Computed values

The etch step (*O)2SiF2 + HF(g) → (*O)SiF3 + *OH (HF breaking the Si-O back bond) on F-covered SiO2(0001) (α-quartz, 9.7 F/nm²) (A_cell = 1.44 nm²) was studied in r²SCAN+rVV10 (remark: this method missed its lab check on barriers), where its forward barrier from the adsorbed state equals 1.15 eV, its ΔETS vs. isolated reactants equals 0.83 eV and its reverse barrier height equals 0.94 eV.